DFT results

Ag5In3 (C2/m, No. 12) by r2SCAN (remark: doubtful: the cells may differ in a second way, such as a distortion that only some of them made, so their differences needn't come from the stated change) => ⟨dNN⟩ (In site, 12-fold coordination) 3.053 Å
CoIn4Ni8 (C2/m) by PBEsol => ⟨dNN⟩ (In site, 12-fold coordination) 2.673 Å